Calculated properties

When Pnma LaInO3(100) on I4mm BaSrTi2O6(100) [perovskite (110)] is calculated with r2SCAN+rVV10, the W_sep is 2.66 J m⁻², the shortest distance across the interface is 1.99 Å and the interface dipole potential is -0.332 eV.
We ran r2SCAN+rVV10 on cubic KMgF3(100)/cubic BaTe(100) and found that its W_sep is 0.407 J m⁻², its shortest distance across the interface is 2.85 Å and its interface dipole potential is -0.530 eV.
When P63mc GaN(11-20) on R-3 MgTiO3(01-12) is calculated with r2SCAN+rVV10, the W_sep is 2.61 J m⁻², the shortest distance across the interface is 1.89 Å and the interface dipole potential is 0.701 eV.
We ran r2SCAN+rVV10 on cubic MgO(100)/cubic RuSe2(100) and found that its W_sep is 0.453 J m⁻², its shortest distance across the interface is 2.92 Å and its interface dipole potential is -0.336 eV.
When trigonal MgBr2(0001)/orthorhombic Ag2GeS3(010) is calculated with r2SCAN+rVV10, the W_sep is 0.221 J m⁻², the shortest distance across the interface is 3.55 Å and the interface dipole potential is -0.267 eV.
We ran r2SCAN+rVV10 on hexagonal V2AlC(0001)/hexagonal Si3N4(10-10), fit 2 (remark: this method failed a lab check: work of separation) and found that its W_sep is 4.05 J m⁻².
We ran r2SCAN+rVV10 on tetragonal MgF2(110)/rhombohedral ZnPtF6(01-12) and found that its W_sep is 0.300 J m⁻², its shortest distance across the interface is 2.06 Å and its interface dipole potential is -0.272 eV.
We ran r2SCAN+rVV10 on cubic Cu(110)/hexagonal AlN(11-20) (remark: this method failed a lab check: work of separation) and found that its W_sep is 1.81 J m⁻².
When cubic ZnSe(110)/cubic PbTe(110) is calculated with r2SCAN+rVV10, the W_sep is 0.297 J m⁻², the shortest distance across the interface is 2.71 Å and the interface dipole potential is 0.478 eV.
We ran r2SCAN+rVV10 on P2/c InTaO4(010) on Pbcn MgNb2O6(010) and found that its W_sep is 2.38 J m⁻², its shortest distance across the interface is 2.12 Å and its interface dipole potential is -0.640 eV.
When InSe(0001) [P-6m2]/monoclinic LaVO4(010) is calculated with r2SCAN+rVV10, the W_sep is 0.277 J m⁻², the shortest distance across the interface is 2.94 Å and the interface dipole potential is -0.0720 eV.
When cubic YP(100)/cubic LiI(100) is calculated with r2SCAN+rVV10 (remark: this method failed a lab check: work of separation), the W_sep is 0.291 J m⁻².
We ran r2SCAN+rVV10 on Re(0001) on MoC(10−11) (tungsten carbide structure) and found that its W_sep is 4.62 J m⁻², its work of adhesion (capped at twice the metal surface energy) is 4.62 J m⁻², its contact angle is 63.8 ° and its interfacial separation is 2.14 Å.
We ran r2SCAN+rVV10 on cubic Cs(110)/rhombohedral B(11-20), fit 3 (remark: this method failed a lab check: work of separation) and found that its W_sep is 1.07 J m⁻².
When orthorhombic CaB2O4(101)/tetragonal BaAl2Te4(100) is calculated with r2SCAN+rVV10, the W_sep is 0.336 J m⁻², the shortest distance across the interface is 2.67 Å and the interface dipole potential is -1.10 eV.
When cubic SrF2(110)/tetragonal Ga2AsP(100) [zincblende (110)] is calculated with r2SCAN+rVV10, the W_sep is 0.790 J m⁻², the shortest distance across the interface is 2.03 Å and the interface dipole potential is -2.90 eV.
We ran r2SCAN+rVV10 on cubic ZnSe(110)/cubic Ba2MgWO6(100), fit 3 and found that its W_sep is 0.656 J m⁻², its shortest distance across the interface is 1.88 Å and its interface dipole potential is 1.96 eV.
We ran r2SCAN+rVV10 on P42/mnm RuO2(110) on P-6m2 GaSe(0001) (remark: this method failed a lab check: work of separation) and found that its W_sep is 0.339 J m⁻².
We ran r2SCAN+rVV10 on cubic ScSe(100)/rhombohedral Sb(0001), fit 2 and found that its W_sep is 0.660 J m⁻², its shortest distance across the interface is 3.05 Å and its CPD is -1.11 eV.
We ran r2SCAN+rVV10 on monoclinic Nb2O5(100)/monoclinic ScAl3N4(010) [wurtzite (11-20)] and found that its W_sep is 2.67 J m⁻², its shortest distance across the interface is 1.84 Å and its interface dipole potential is 1.97 eV.
We ran r2SCAN+rVV10 on 4H SiC(11-20)/cubic BN(100) and found that its W_sep is 4.06 J m⁻², its shortest distance across the interface is 1.48 Å and its interface dipole potential is 0.397 eV.
When hexagonal Si3N4(0001)/cubic Si(111) is calculated with r2SCAN+rVV10, the W_sep is 2.80 J m⁻², the shortest distance across the interface is 1.78 Å and the interface dipole potential is -0.429 eV.
We ran r2SCAN+rVV10 on hexagonal HfB2(0001)/cubic DyH2(111) and found that its W_sep is 3.61 J m⁻², its shortest distance across the interface is 2.44 Å and its CPD is 3.27 eV.
We ran r2SCAN+rVV10 on cubic Au(111)/orthorhombic Mg2PN3(100) (remark: this method failed a lab check: work of separation) and found that its W_sep is 1.14 J m⁻².